Calculated properties

formula & functional & remark & dissociation energy at 0 K [eV] \\
\hline
gas-phase dissociation B(iPr)Cl2⁺ → B(iPr)Cl⁺ + Cl & ωB97M-V//ωB97X-D3(BJ) & not checked against measurements & 1.76 \\
the gas-phase dissociation SiCl2(SH)⁻ → SiCl(SH) + Cl⁻ & ωB97M-V//ωB97X-D3(BJ) & not checked against measurements & 1.90 \\
the gas-phase dissociation InH2(SiMe3)⁻ → InH(SiMe3)⁻ + H & ωB97M-V//ωB97X-D3(BJ) & not checked against measurements & 2.28 \\
gas-phase fragmentation of the BCl2I⁻ anion to Cl⁻ and neutral BClI & ωB97M-V//ωB97X-D3(BJ) & not checked against measurements & 2.25 \\